Simulation summary

According to HSE06 on r²SCAN geometries, an O atom (bonded to 2 In and 1 Ga at 1.83 to 2.18 Å) in a-InGaZnO4 (cooling rate 3 K/ps) (no defects, quench #3) (remark: such values missed their lab check; a learned potential made the glass) has a ¹⁷O NMR quadrupolar coupling parameter C_Q of 4.92 MHz.